Crystal & Space group & Method & Remark & Highest-frequency Γ mode without LO–TO splitting [1/cm] \\
\hline
Sr2NF & R-3m, #166 & DFT (PBE) & without LO-TO splitting & 415 \\